ordered K0.5Rb0.5MgBi in P4mm, tetragonal / PET-OMat-S (machine-learned potential) (remark: without LO-TO splitting) / top zone-centre optical mode 230 cm^-1
InNbO3 in R3m, rhombohedral / HSE12 / computed smallest direct gap 1.975 eV
NiCu3Ag2 in P-3m1, trigonal / LDA / DOS within ~0.2 eV of E_F 0.447 states/eV per atom
Co2NiSi3P6 in C2, +2.4% biaxial strain in the (010) plane / SevenNet-0 (machine-learned potential) (remark: doubtful: it relaxed to a cell whose proportions differ from the given one's by over 8%; without LO-TO splitting) / top zone-centre optical mode 450 cm^-1
ordered Al0.2In0.4Ga0.4As in Cm, monoclinic / r2SCAN / average bond length from Al to its 4 closest atoms 2.471 Å / average bond length from In to its 4 closest atoms 2.625 Å
KNaYScTe4 in P2/m, monoclinic / PBEsol / average volume per atom 32 A^3/atom
Ru3RhAu4 in C222, orthorhombic / PBEsol / bulk modulus K 247 GPa
CuGaI4 in I-4, tetragonal, under an applied pressure of 1 GPa / PBEsol (remark: without LO-TO splitting) / top zone-centre optical mode 214 cm^-1
YRh2Sn in I4/mmm, tetragonal / HSE06 (remark: without LO-TO splitting) / top zone-centre optical mode 214 cm^-1
ordered InAs0.25P0.25Sb0.5 in I-4, tetragonal / PBEsol / average volume per atom 30 A^3/atom
RbLiMgTe2 in I-4m2, tetragonal / r2SCAN / formation enthalpy -1.2 eV atom⁻¹
ZnHg6Te7 in R3m / HISS / effective mass of electrons 0.03 mₑ
Mg2Si in Fm-3m, at 6 GPa / HSE12s / computed smallest direct gap 2.701 eV; vs experimental value: Mg2Si (Fm-3m) at ambient pressure: smallest direct gap 2.17 eV
ordered Mg0.5Cd0.25Zn0.25Te in P-4m2, tetragonal, (110)-plane biaxial strain: +1% / r2SCAN / unit cell dimension a 4.514 Å / unit cell dimension c 12.98 Å / mass density 4.628 g/cc / ⟨d_NN⟩ 2.761 Å / minimum first-shell coordination distance d_min of Mg 2.792 Å / distance from magnesium to the furthest atom in its first coordination sphere 2.800 Å
ordered LiBa0.5Ca0.5Sb0.75As0.25 in Cm, monoclinic / HSE06 / mass density 4.250 g/cc / ⟨d_NN⟩ 2.935 Å / unit cell dimension a 18.36 Å / cell length b 4.754 Å / unit cell dimension c 8.239 Å / conventional unit cell angle β 116.6 deg
ordered Ag2ZnSn0.5Ge0.5S4 in P1, triclinic / LDA / hole effective mass m_h* harmonically averaged over directions 0.330 mₑ
ordered ZnSn0.5Si0.5As2 in I-42m, tetragonal, (001)-plane biaxial strain: -1.6% / r2SCAN (remark: without LO-TO splitting) / top zone-centre optical mode 419 cm^-1
WMoRuPt in Pmmm / PET-OMAD-S (machine-learned potential) (remark: without LO-TO splitting) / top zone-centre optical mode 207 cm^-1
KLi2As in R-3m, rhombohedral / vdW-DF2 / formation enthalpy -0.7 eV atom⁻¹
HfSSe in P3m1, trigonal / r2SCAN (remark: doubtful: it includes the strain energy of another functional's geometry) / formation enthalpy -1.5 eV atom⁻¹
YZr2Ni2 in I4/mmm, tetragonal / RPA@r²SCAN / formation enthalpy -0.2 eV atom⁻¹
InGa5Sb6 in P3m1, trigonal / TASK / hole effective mass m_h* harmonically averaged over directions 0.077 mₑ
InGaO3 in Cmc2_1, orthorhombic / r²SCAN+D3(BJ) (remark: without LO-TO splitting) / top zone-centre optical mode 725 cm^-1
Ir4Cu3 in R3, rhombohedral, under an applied pressure of 5 GPa / optB86b-vdW / average volume per atom 13 A^3/atom